Computed values

| Crystal | Symmetry | System | measured | Method | Remark | Result |
|---|---|---|---|---|---|---|
| NiAuIn2 | Imm2 | - | - | r2SCAN meta-GGA | - | unscreened plasma energy of the conduction electrons 6.50 eV; minimum unscreened ħω_p over polarizations 5.79 eV; lowest plasmon energy 12.11 eV; plasmonic quality factor −ε_1/ε_2 at 633 nm 0.26; α_s (opaque sample) 34 %; visible light transmission (VLT) through a 10 nm film 24 % |
| orthorhombic NiGeSe | Pca21 | - | - | r2SCAN meta-GGA | - | wavelength of the dip in reflectivity 460 nm; reflectance at the local minimum of the reflection spectrum 54 % |
| monoclinic Sc5SnTe5 | C2/m | - | - | r²SCAN+rVV10 | - | average interband contribution to Im(ε) in the 800–2500 nm range 7.8 |
| monoclinic LiTl3O2 | C2/m | - | - | r²SCAN + SOC | - | energy separation of the spin-split valence bands 0.00 meV; spin-splitting parameter α of the valence band 0.00 eV Å; conduction band spin-splitting energy 0.00 meV; k-linear conduction-band spin-splitting coefficient 0.00 eV Å |
| rhombohedral SrLa3Ni8 | R3m | - | - | r2SCAN meta-GGA | - | principal EFG component V_zz at the Sr site -0.38 ×10²¹ V/m²; asymmetry parameter η of the Sr EFG tensor 0.00; Sr quadrupolar coupling magnitude 2.82 MHz; highest pure quadrupole resonance frequency of strontium 0.470 MHz |
| orthorhombic TiV2Mo2 | Cmcm | - | - | r2SCAN meta-GGA | - | magnetisation μ_0M 0.041 T; spin polarization at E_F 2 % |
| hexagonal Zr6MnTe2 | P-62m | - | - | r2SCAN meta-GGA | - | mean Bader basin volume V_Bader of Zr 18.5 Å3; mean Bader basin volume V_Bader of Mn 22.7 Å3; mean Bader basin volume V_Bader of Te 30.4 Å3 |
| monoclinic Hf2Co4Ga3 | C2/m | - | - | r2SCAN meta-GGA | - | ρλ along the worst axis 291 ×10⁻¹⁶ Ω m² |
| triclinic C20H24N2O10 | P-1 | - | - | r²SCAN+rVV10 | - | hydrostatic pressure coefficient of the energy gap -142 meV/GPa; calculated dE_g/d ln V 2.71 eV; calculated direct-gap volume deformation potential a_V 1.65 eV; bulk modulus −V(∂P/∂V) 19.1 GPa |
| monoclinic Cr3Te2S2 | C2/m | - | - | r2SCAN meta-GGA | - | elastic stiffness C44 29.4 GPa; elastic stiffness C55 20.3 GPa; elastic stiffness C66 35.0 GPa; elastic stiffness C15 0.5 GPa; elastic stiffness C25 0.4 GPa; elastic stiffness C35 -5.8 GPa |
| monoclinic WTeSe | C2/m | - | - | r²SCAN+rVV10 | - | average W Bader charge 0.92 e; average Te Bader charge -0.33 e; average Se Bader charge -0.59 e |
| monoclinic Tl2RhF5 | C2/c | - | - | r²SCAN shifted to the HSE06 gap | - | absorption threshold for vertical transitions at α = 1 μm⁻¹ 3.11 eV; calculated absorption onset energy minus bandgap 0.17 eV; absorption threshold for vertical transitions at α = 10 μm⁻¹ 3.52 eV; direct-transition absorption coefficient α(589 nm) 0.00 per μm; maximum theoretical PV efficiency for a 0.5-micrometer-thick absorber (direct absorption only) 3.4 % |
| cubic Ca12Ag6Sn | Im-3 | - | - | r2SCAN meta-GGA | - | unscreened plasma energy of the conduction electrons 1.81 eV; lowest plasmon energy 10.11 eV; plasmonic quality factor −ε_1/ε_2 at 633 nm 0.57; α_s (opaque sample) 36 %; visible light transmission (VLT) through a 10 nm film 38 %; average interband contribution to Im(ε) in the 800–2500 nm range 41 |
| orthorhombic SrEuCu2Sn4 | Amm2 | - | - | r2SCAN meta-GGA | - | number of electrons in occupied 5d states per Eu atom 1.7; Eu 5d-band center vs. E_F (occupied states) -2.94 eV; number of electrons in occupied 4f states per Eu atom 6.9; Eu 4f-band center vs. E_F (occupied states) -0.35 eV; number of electrons in occupied 3d states per Cu atom 9.7; Cu 3d-band center vs. E_F (occupied states) -3.38 eV |
| MgCr2O4 | Cmcm | - | MgCr2O4 (Fd-3m): Curie-Weiss temperature -350 K | r2SCAN meta-GGA | - | Curie–Weiss temperature -341 K |
| V2RhPt3 | Pmm2 | - | - | r2SCAN meta-GGA | - | d_NN(V–Rh) 2.64 Å; d_NN(Rh–Pt) 2.66 Å; d_NN(V–Pt) 2.68 Å |
| orthorhombic RbTlSO4 | Cmcm | - | - | HSE06 hybrid DFT | - | calculated E_g^dir 4.70 eV; calculated band gap with SOC 4.41 eV; calculated min. direct gap (incl. SOC) 4.41 eV |
| triclinic C22H28N2NiO10 | P-1 | - | - | r²SCAN+rVV10 | - | mean Bader basin volume V_Bader of N 12.9 Å3; mean Bader basin volume V_Bader of H 4.8 Å3; mean Bader basin volume V_Bader of Ni 9.2 Å3; mean Bader basin volume V_Bader of C 9.8 Å3; mean Bader basin volume V_Bader of O 16.4 Å3 |
| triclinic C14H10Cl2N2O | P-1 | - | - | r²SCAN+rVV10 | - | number of electrons in occupied 2p states per N atom 3.8; occupied N 2p band center relative to the valence band maximum -4.71 eV; number of electrons in occupied 3p states per Cl atom 5.1; occupied Cl 3p band center relative to the valence band maximum -3.13 eV |
| tetragonal Mg4In4Sn5 | I4/m | Mössbauer signal from 119Sn nuclei | - | r2SCAN meta-GGA | - | mean isomer shift δ with respect to CaSnO3 or SnO2 2.65 mm/s |
| tetragonal Cs2NpF8 | I4/mmm | - | - | r2SCAN meta-GGA | - | Np atomic magnetic moment μ(Np) 0.94 μ_B |
| hexagonal Zr5Au3S | P63/mcm | - | - | r2SCAN meta-GGA | - | slope of ln(magnetic moment) vs. ln(volume) 2.20; bulk modulus −V(∂P/∂V) 138 GPa |
| tetragonal TiTa3Mo2 | P4/mmm | - | - | r2SCAN meta-GGA | - | unscreened plasma energy of the conduction electrons 5.74 eV; minimum unscreened ħω_p over polarizations 3.98 eV; lowest plasmon energy 14.72 eV; plasmonic quality factor −ε_1/ε_2 at 633 nm 0.10; α_s (opaque sample) 36 %; visible light transmission (VLT) through a 10 nm film 23 % |
| trigonal CsSrMn2Br8 | P-3 | - | - | r²SCAN+U+rVV10 | - | net magnetic moment μ 0.75 μB/atom |
| tetragonal SrCu2GaS4 | I-42m | - | - | r2SCAN meta-GGA | metallic, and in good metals electrons carry most of the heat | bulk modulus divided by modulus of rigidity 2.31; v_l 4.92 km/s; v_t 2.58 km/s; average sound speed v_avg 2.88 km/s; T_Debye 317 K; lower limit of lattice thermal conductivity 0.77 W m-1 K-1 |
| triclinic C18H13Cl2NO3 | P-1 | - | - | HSE06 hybrid DFT | - | calculated E_g^dir 3.65 eV; calculated band gap with SOC 3.61 eV |
| NaW2O5(AsO4) | P212121 | - | - | r2SCAN meta-GGA | - | As quadrupolar coupling magnitude 40.8 MHz; highest pure quadrupole resonance frequency of arsenic 22.3 MHz |
| ZrTaIr6 | P4/mmm | - | - | r2SCAN meta-GGA | - | unscreened plasma energy of the conduction electrons 5.60 eV; lowest plasmon energy 14.04 eV; α_s (opaque sample) 42 %; visible light transmission (VLT) through a 10 nm film 17 %; bandwidth of hyperbolic dispersion 0.00 eV; average interband contribution to Im(ε) in the 800–2500 nm range 30 |
| Na2TlNpBr6 | R3 | - | - | r²SCAN+U | - | Np atomic magnetic moment μ(Np) 3.78 μ_B |
| monoclinic LaPu2I6 | C2/m | - | - | r²SCAN+rVV10 | - | ω_p 1.03 eV; r.m.s. Fermi speed 1.54 ×10⁵ m/s; interconnect figure of merit ρλ 103 ×10⁻¹⁶ Ω m²; plasma frequency along the direction where it is lowest 0.18 eV; largest intraband plasma frequency 1.70 eV; product of resistivity and electron mean free path along the most favourable axis 42.6 ×10⁻¹⁶ Ω m² |
| Co7Ni | Fm-3m | - | - | r2SCAN meta-GGA | - | calculated E_g 0.00 eV |
| monoclinic CrTe2 | C2/m | - | - | r²SCAN+rVV10 | - | d_NN(Cr–Te) 2.68 Å |